Computed values

A film, in (001) orientation, of silver (approximately 10 Å thick, with In on the outermost Ag sites) was studied in GGA-PBEsol, where its mean NN distance equals 2.867 Å, its vertical distance between the top and bottom atoms equals 8.729 Å and its minimum distance d<sub>min</sub> from a substitution site to any atom in the rest of the slab equals 3.090 Å.
yttrium orthoaluminate (space group R32, no. 155) was studied in GGA-PBE, where its theoretical band-gap energy equals 4.12 eV.
A 2D form of WSTe (space group R3m, no. 160) (2-layer slab) was studied in BLYP (remark: doubtful), where its electron affinity equals 5.28 eV.
Within GGA-PBEsol, HfZrTi2N4 (space group Pmmm) is found to have a N(E) within ~0.4 eV of E<sub>F</sub> of 0.392 states/eV per atom.
ZnSiO3 (space group C2/m) was studied in HSE06@PBE, where its theoretical smallest direct gap equals 4.551 eV.
Within GGA-PBEsol, K<sub>5</sub>BaSrSb<sub>3</sub> (space group I-4m2, no. 119) is found to have a VRH shear modulus G of 9.45 GPa, an isotropic Young's modulus in the Voigt–Reuss–Hill (VRH) scheme of 23.79 GPa, a frequency of the highest optical mode at Γ in the computed cell of 130.5 cm^-1 and a ΔE<sub>mix</sub> vs. I4/mmm K<sub>5</sub>Sr<sub>2</sub>Sb<sub>3</sub> and I4/mmm K<sub>5</sub>Ba<sub>2</sub>Sb<sub>3</sub> of 3.997 meV/atom.
the Al<sub>5</sub>P<sub>2</sub>As<sub>3</sub>(100) surface (space group I-4m2, no. 119) (t<sub>film</sub> = 5.9 Å) was studied in LDA, where its electron affinity equals 5.17 eV.
Fe<sub>2</sub>TeS<sub>3</sub> (space group Pm, no. 6) was studied in SevenNet-l3i5 (machine-learned potential), where its formation enthalpy equals -0.37 eV atom⁻¹.